We ran PBEsol on Sr3Sc4O9 (No. 146) and found that its mean electron mass is 0.87 m_e.
We ran SevenNet-0 (machine-learned potential) on Sn2PbSi5 (No. 35) (remark: doubtful: it relaxed to a cell whose proportions differ from the given one's by over 8%) and found that its volume is 26 Å³/atom.
When ZnPtBi2O8 (No. 10) is calculated with PET-OMat-S (machine-learned potential), the volume is 13 Å³/atom.
We ran PBEsol on Ti2Tl3 (No. 43) and found that its volume is 21 Å³/atom.